Simulation summary

silicon (Fd-3m, #227), ordered substitutional alloy with As occupying 1/32 of the Si sites, Si31As (I-43m), uncharged cell, stretched in the [111] direction with all other strains free to relax | PBEsol (remark: not checked against measurements; earlier instabilities weren't tested) | tensile σ_ideal (first true-stress peak): 18.4 GPa | engineering strain corresponding to the ideal tensile strength: 17.5 % | solute-induced relative change in the host's ideal strength in tension: -8.9 %
amorphous In-Ga-Zn-O (In:Ga:Zn = 1:3:2), H atom (neighbours Zn at 1.65 Å (which has 3 O), In at 2.16 Å (4 O); nearest O at 2.81 and 2.87 Å) at an O vacancy holding one H (charge 0; as H on metal; the missing O was bonded to 1 In, 1 Ga and 1 Zn; nearest metals Zn at 1.9 Å, In at 2.2 Å, Ga at 2.9 Å, Zn at 3.3 Å and Zn at 3.7 Å) | HSE06 on r²SCAN geometries (remark: a learned potential made the glass; this form is never the stable one in HSE06) | s-channel spin population in the atom's projector augmented-wave sphere: 0.024 electrons